Calculated properties

Ni3Pt4W2, (100)-oriented film, ca. 8 Å thick, in the ordered crystal's own setting, outermost Ni sites occupied by Co / HSE03 / calculated band gap: 0.00 eV
Zr3Se2 (I4/mmm) / r²SCAN / calculated band gap: 0.00 eV
TiV3 (Cmcm), (001) surface, 8.4 Å film / r²SCAN+rVV10 / calculated band gap: 0.00 eV
HfZr2S3Te3 (P1), sheet, 2 layers / HSE06+D3(BJ) (remark: doubtful) / calculated band gap: 0.28 eV